Calculated properties

crystal & space group & method & result \\
\hline
AgTe$_2$ & P$\bar{3}$m1, no. 164 & r2SCAN+rVV10, from the optical spectrum & plasma energy of the free electrons 6.97 eV \\
Al$_2$Be$_3$Y & Cmmm, no. 65 & DFT (r2SCAN) & formation energy -0.21 eV/atom \\
PtTiSi & F$\bar{4}$3m, no. 216 & DFT (r2SCAN) & magnetic moment 0.00 μB/atom \\
PbSbTe$_2$ & R$\bar{3}$m, no. 166 & DFT (r2SCAN) & share of sunlight that a flat surface absorbs 26 %; plasmonic quality −ε1/ε2 at 250 nm 1.29; reflectance at 250 nm 53 %; transmittance of daylight through a film 10 nm thick 14 %; contrast of the reflectance between polarisations at 250 nm 39 points \\